HSE gives the complex formed by Al at the Ga position and a N self-interstitial (Al_{Ga}–N_{i}) in gallium mononitride (charge +2, spin 1/2, about C1 symmetry, nucleus: N with 1 N at 1.18 Å and 2 Ga at 2.06 to 2.12 Å, 1.18 Å from the atom with the most spin) an integrated p spin density inside the atomic PAW sphere of 0.169 electrons.
HSE predicts that interstitial C (C_{i}) in monoclinic hafnium(IV) oxide (P2_1/c) (charge +3, spin 1/2, about C1 symmetry, nucleus: O with 1 C at 1.36 Å and 3 Hf at 2.19 to 2.33 Å, 1.36 Å from the atom with the most spin) (remark: this charge is never the stable one) has an integrated p spin density inside the atomic PAW sphere of 0.072 electrons.
HSE predicts that the complex formed by C at the Al position and a missing Al atom (C_{Al}–v_{Al}) in sapphire (aluminum(III) oxide) (charge +3, spin 5/2, about C1 symmetry, nucleus: O with 3 Al at 1.89 to 2.00 Å, with the most spin, mean of 3 alike) has an integrated p spin density inside the atomic PAW sphere of 0.650 electrons.
HSE predicts that interstitial Pt in α-quartz SiO2 (P3221) (charge +1, spin 1/2, about C2 symmetry, nucleus: O with 2 Si at 1.63 to 1.64 Å, 2.52 Å from the atom with the most spin, mean of 2 alike) has an integrated p spin density inside the atomic PAW sphere of 0.039 electrons.